Calculated properties

## the gas-phase reaction ZrI(OMe)3 → ZrI(OMe)2 + OMe
CCSD(T)//PBE0-D3(BJ) results
remark: not checked against measurements
BDE_298: 479.9 kJ mol⁻¹

## gas-phase reaction PCl2(NEt2) → PCl2 + NEt2
PBE0-D3(BJ) results
remark: not checked against measurements
BDE_298: 287.0 kJ mol⁻¹
ΔS(298 K, 1 bar) for the reaction: 188 J/(mol K)

## gas-phase reaction CoCp(CO)(PF3) → CoCp(CO) + PF3
ωB97M-V//PBE0-D3(BJ) results
remark: this method missed its lab check; unsure, as CCSD(T) disagrees
BDE_298: 110.8 kJ mol⁻¹
Gibbs free energy of reaction at 298 K and 1 bar: 54 kJ mol⁻¹
Gibbs free energy of reaction at 500 K and 1 bar: 14 kJ mol⁻¹
Gibbs free energy of reaction at 700 K and 1 bar: -25 kJ mol⁻¹

## gas-phase reaction ZnCl(NSi2H6) → ZnCl + NSi2H6, NSi2H6: disilylamido
r2SCAN-D4//PBE0-D3(BJ) results
remark: not checked against measurements
BDE_298: 353.9 kJ mol⁻¹

## gas-phase reaction NbF4(NHtBu) → NbF4 + NHtBu
r2SCAN-D4//PBE0-D3(BJ) results
remark: not checked against measurements
BDE_298: 321.6 kJ mol⁻¹

## gas-phase reaction SbCl3(CO) → SbCl3 + CO
ωB97M(2)//PBE0-D3(BJ) results
remark: not checked against measurements; a ligand is only loosely held
BDE_298: 7.2 kJ mol⁻¹

## gas-phase reaction TaF4(NH2) → TaF3(NH2) + F
ωB97M-V//PBE0-D3(BJ) results
BDE_298: 599.9 kJ mol⁻¹
Gibbs free energy of reaction at 298 K and 1 bar: 553 kJ mol⁻¹
Gibbs free energy of reaction at 500 K and 1 bar: 520 kJ mol⁻¹
Gibbs free energy of reaction at 700 K and 1 bar: 488 kJ mol⁻¹

## gas-phase reaction GaCl2(OAc) → GaCl2 + OAc
r2SCAN-D4//PBE0-D3(BJ) results
remark: not checked against measurements
BDE_298: 408.7 kJ mol⁻¹